| Formula | Symmetry | System | Functional | Result |
|---|---|---|---|---|
| Ni2TiSi | Fm-3m | (111) surface, no spin | r2SCAN | surface energy 2.10 J/m2 |
| monoclinic Zr-Ni-Cu compound Zr2NiCu | #11 | - | r2SCAN | volume 17.0 Å³/atom |
| tetragonal Sr-Ca-Zn compound SrCaZn | #129 | - | phonons alone in r2SCAN, at 300 K | mean free path of electrons at 300 K in r2SCAN, with any correction for spin-orbit coupling 7.7 nm; phonon-limited resistivity at 300 K 25.62 μΩ cm |
| monoclinic As2InSe6 | #15 | - | HSE06 | theoretical band gap 0.00 eV |
| rhombohedral ordered Cd0.8Zn0.2S | #160 | - | DD-RSH-CAM with spin-orbit coupling | theoretical excess of the least direct gap over the band gap by DD-RSH-CAM 0.00 eV |
| orthorhombic strontium nickel germanide (SrNiGe) | #62 | - | phonons alone in r2SCAN, at 300 K | mean free path of electrons at 300 K in r2SCAN 4.6 nm |
| orthorhombic Sc-Fe-Al compound ScFeAl | #38 | no spin | r2SCAN | volume 15.4 Å³/atom |
| cubic scandium zirconium sulfide (Sc6ZrS8) | #225 | (100) surface plane | r2SCAN | surface energy 0.64 J/m2 |